When BiCuO4 (Cmmm) (+1% biaxial strain in the (001) plane) is calculated with WC, the near-Fermi-level density of states (DOS, window half-width ≈ 0.2 eV) is 0.404 states/eV per atom.

We ran HISS on Hf4NiZn (Cmmm) (on the lattice of Hf4PdZn) and found that its near-Fermi-level density of states (DOS, window half-width ≈ 0.2 eV) is 0.308 states/eV per atom.

We ran DFT (PBEsol) on Sc2ZrSe4 (Cmmm) and found that its near-Fermi-level density of states (DOS, window half-width ≈ 0.2 eV) is 0.496 states/eV per atom, its Hill shear modulus is 45.24 GPa, its Young's modulus E in the Hill approximation is 111.5 GPa, its ν (Hill average) is 0.233, its longitudinal sound velocity vl (polycrystalline) is 4.881 km/s and its transverse wave speed cT in a polycrystalline solid is 2.881 km/s.

When D019 Ti3In (#194) is calculated with DFT (PBEsol), the near-Fermi-level density of states (DOS, window half-width ≈ 0.2 eV) is 0.993 states/eV per atom.